NH$_2$/NH-terminated amorphous Si$_3$N$_4$ (4.3 NH$_2$/nm², 4.3 NH/nm²), reaction [CH3O3S]* + Ru(tmm)(CO)3 → [CH3O3S]Ru(tmm)(CO)2* + CO (Ru(tmm)(CO)3 = tricarbonyl(trimethylenemethane)ruthenium) at a full inhibitor layer of methanesulfonic acid (bound by MeSO3H + NH2* → CH3SO3* + NH3; 3.4 per nm²), 1.16 nm² cell by HSE06-D3(BJ)//r2SCAN+rVV10 (remark: not checked against measurements; an unconfirmed saddle; its edge-sharing tetrahedra may be unusually reactive; one patch of a glass that a learned potential made; the slab has a lower form) -> ΔE‡ relative to the separated reactants 1.28 eV, surface reaction barrier starting from the adsorbed state 1.96 eV
Cu$_2$O(100) with bridging OH at an areal density of 5.6/nm², standing in for copper's native oxide, reaction O-H* + Hf(NMe2)4 → O-Hf(NMe2)3* + HNMe2 (Hf(NMe2)4 = tetrakis(dimethylamido)hafnium) at a full inhibitor layer of bis(dimethylamino)dimethylsilane (bound by SiMe2(NMe2)2 + H* → SiC4H12N* + C2H7N; 1.4 per nm²), 1.43 nm² cell by rev-vdW-DF2//r2SCAN+rVV10 (remark: not checked against measurements; an unconfirmed saddle) -> ΔE‡ relative to the separated reactants -0.12 eV, surface reaction barrier starting from the adsorbed state 0.62 eV
silanol-terminated SiO$_2$(101) in the α-cristobalite structure, α$_{OH}$ = 4.9 OH/nm² (single silanols only), reaction O-Zr(C5H5)(NMe2)2* + H → O-Zr(C5H5)(NMe2)* + HNMe2 (ligand's removal by a hydrogen atom; following O-H* + ZrCp(NMe2)3 → O-Zr(C5H5)(NMe2)2* + HNMe2; the grafted Zr is bonded to one O of the surface), 1.63 nm² cell by HSE06-D3(BJ)//r2SCAN+rVV10 (remark: not checked against measurements) -> ΔE$_{TS}$ with reactants at infinite separation as reference -0.34 eV
clean platinum (111) surface, reaction MoO2Cl2 → MoO2Cl* + Cl* at a full inhibitor layer of aniline (bound by aniline → aniline*; 1.8 per nm²), 1.67 nm² cell by rev-vdW-DF2//r2SCAN+rVV10 (remark: not checked against measurements; an unconfirmed saddle) -> ΔE‡ relative to the separated reactants -1.22 eV, ΔE$_{TS}$ = E$_{TS}$(with inhibitor) − E$_{TS}$(without inhibitor), best site on each surface -0.13 eV
bare Ru(0001), reaction Ru(EtCp)2 → C14H17Ru* + H* (by C-H scission; Ru(EtCp)2 = bis(ethylcyclopentadienyl)ruthenium) at a full inhibitor layer of butanoic acid (bound by nPrCOOH → C4H7O2* + ½ H2; 6.3 per nm²), less one molecule per cell,, 1.57 nm² cell by optB88-vdW//r2SCAN+rVV10 (remark: not checked against measurements; an unconfirmed saddle; the inhibitors move aside, over an unknown barrier) -> ΔE‡ relative to the separated reactants 1.80 eV, surface reaction barrier starting from the adsorbed state 2.50 eV, ΔE$_{TS}$ = E$_{TS}$(with inhibitor) − E$_{TS}$(without inhibitor), best site on each surface 3.48 eV
amorphous phase of GeSe$_2$, reaction Se-Se + HF → Se-F + H-Se of one molecule with one Se-Se bond, mean over 2 typical bonds by rev-vdW-DF2 on r2SCAN+rVV10 geometries (remark: barely checked against measurements; a learned potential made the glass; probably about 0.2 eV too low, to judge by coupled cluster on molecules; many such bonds gave no path; at some sites the attacked bond doesn't fully break; at some sites a higher saddle may lie on the way) -> transition-state energy relative to the gas-phase molecule and pristine glass 1.63 eV, reaction barrier measured from the molecule's most stable state beside the bond 2.00 eV
bare W(110), reaction MoCl5 → MoCl4* + Cl* at a full inhibitor layer of CF3COOH (bound by CF3COOH → C2OF3* + O* + ½ H2; 3.4 per nm²), 1.48 nm² cell by rev-vdW-DF2//r2SCAN+rVV10 (remark: not checked against measurements; from a constrained structure, not a true saddle) -> ΔE‡ relative to the separated reactants -0.59 eV, ΔE$_{TS}$ = E$_{TS}$(with inhibitor) − E$_{TS}$(without inhibitor), best site on each surface 5.55 eV
amorphous HfO$_2$ surface bearing 6.7 OH groups per nm², reaction O-H* + Hf(MeCp)2Me(OMe) → O-Hf(MeCp)2Me* + MeOH (Hf(MeCp)2Me(OMe) = methoxo(methyl)bis(methylcyclopentadienyl)hafnium) at a full inhibitor layer of acetylacetone (enol) (bound by Hacac + OH* → C5H7O2* + H2O; 3.3 per nm²), less one molecule per cell,, 1.19 nm² cell by r2SCAN+rVV10 (remark: not checked against measurements; a spectator ligand has slipped on or left its metal; one patch of a glass that a learned potential made) -> ΔE‡ relative to the separated reactants 1.36 eV, surface reaction barrier starting from the adsorbed state 2.23 eV, ΔE$_{TS}$ = E$_{TS}$(with inhibitor) − E$_{TS}$(without inhibitor), best site on each surface 2.07 eV
bare Co(0001), reaction HfCl4 → HfCl3* + Cl* at a full inhibitor layer of bis(dimethylamino)dimethylsilane (bound by SiMe2(NMe2)2 → SiC6H17N2* + ½ H2; 0.7 per nm²), 1.47 nm² cell by rev-vdW-DF2//r2SCAN+rVV10 (remark: not checked against measurements) -> ΔE‡ relative to the separated reactants -1.80 eV, surface reaction barrier starting from the adsorbed state 0.24 eV, ΔE$_{TS}$ = E$_{TS}$(with inhibitor) − E$_{TS}$(without inhibitor), best site on each surface -0.06 eV, ΔE$_{rxn}$ (separated reactants → adsorbed products) -2.08 eV
clean copper (111) surface, reaction Hf(OtBu)4 → C16H35HfO4* + H* (by C-H scission; Hf(OtBu)4 = tetrakis(tert-butoxo)hafnium) at a full inhibitor layer of butanethiol (bound by BuSH → C4H9S* + ½ H2; 6.1 per nm²), less one molecule per cell,, 1.48 nm² cell by r2SCAN+rVV10 (remark: not checked against measurements; a surface atom is drawn up, over an unknown barrier; an unconfirmed saddle) -> ΔE‡ relative to the separated reactants 1.84 eV, surface reaction barrier starting from the adsorbed state 2.72 eV, ΔE$_{TS}$ = E$_{TS}$(with inhibitor) − E$_{TS}$(without inhibitor), best site on each surface 2.19 eV
hydroxylated m-ZrO$_2$($\bar{1}$11) surface (4.5 bridging OH/nm²), reaction O-H* + MoO2Cl2 → O-MoOCl2(OH)*, 1.33 nm² cell by rev-vdW-DF2//r2SCAN+rVV10 (remark: r2SCAN+rVV10 missed its lab check on barriers) -> ΔE‡ relative to the separated reactants -1.12 eV
Mo native oxide, modeled as a-MoO$_3$ with 4.1 OH/nm², reaction [C4H9O3P]H* + MoO2Cl2 → [C4H9O3P]MoO2Cl* + HCl at a full inhibitor layer of butylphosphonic acid (bound by BuPO3H2 + OH* → PC4H10O3* + H2O; 3.4 per nm²), less one molecule per cell,, 1.46 nm² cell by r2SCAN+rVV10 (remark: not checked against measurements; a structure isn't fully relaxed; from a constrained structure, not a true saddle; one patch of a glass that a learned potential made; the reference layer relaxed to a lower form) -> ΔE‡ relative to the separated reactants -0.03 eV, surface reaction barrier starting from the adsorbed state 0.65 eV
pristine (100) surface of TiN, reaction Ru(dmbd)(CO)3 → Ru(dmbd)(CO)2* + CO* (Ru(dmbd)(CO)3 = tricarbonyl(2,3-dimethylbutadiene)ruthenium) at a full inhibitor layer of butanethiol (bound by BuSH → C4H9S* + ½ H2; 5.6 per nm²), less one molecule per cell,, 1.78 nm² cell by rev-vdW-DF2//r2SCAN+rVV10 (remark: not checked against measurements; a spectator ligand has slipped on or left its metal; from a constrained structure, not a true saddle; other bonds change too; the inhibitors move aside, over an unknown barrier; the reference layer relaxed to a lower form) -> ΔE‡ relative to the separated reactants 2.60 eV, ΔE$_{TS}$ = E$_{TS}$(with inhibitor) − E$_{TS}$(without inhibitor), best site on each surface 3.16 eV
clean molybdenum (110) surface, reaction Hf(NMe2)4 → Hf(NMe2)3* + NMe2* (Hf(NMe2)4 = tetrakis(dimethylamido)hafnium) at a full inhibitor layer of 3-hexyne (bound by hexyne → C6H9* + ½ H2; 3.3 per nm²), 1.54 nm² cell by optB88-vdW//r2SCAN+rVV10 (remark: not checked against measurements; a structure isn't fully relaxed; from a constrained structure, not a true saddle) -> ΔE‡ relative to the separated reactants 2.56 eV, surface reaction barrier starting from the adsorbed state 3.48 eV, ΔE$_{TS}$ = E$_{TS}$(with inhibitor) − E$_{TS}$(without inhibitor), best site on each surface 5.32 eV
amorphous TiO$_2$ surface bearing 4.1 OH groups per nm², reaction MoCl5 → MoCl4* + Cl* at a full inhibitor layer of acetic acid (bound by AcOH + OH* → C2H3O2* + H2O; 4.1 per nm²), 1.46 nm² cell by HSE06-D3(BJ)//r2SCAN+rVV10 (remark: not checked against measurements; one patch of a glass that a learned potential made) -> ΔE‡ relative to the separated reactants -0.45 eV, surface reaction barrier starting from the adsorbed state 0.65 eV, ΔE$_{TS}$ = E$_{TS}$(with inhibitor) − E$_{TS}$(without inhibitor), best site on each surface 1.12 eV, ΔE$_{rxn}$ (separated reactants → adsorbed products) -0.62 eV
amorphous SiO2 with one OH group to six Si (modelled as Si36O75H6), reaction Si-OH + H2O → Si-OH + H2O of one molecule with one Si-OH bond, mean over 3 typical bonds by PBE0-D3(BJ) on r2SCAN+rVV10 geometries (remark: barely checked against measurements; the glass is a bond-switching model; probably about 0.2 eV too low, to judge by coupled cluster on molecules) -> transition-state energy relative to the gas-phase molecule and pristine glass 0.98 eV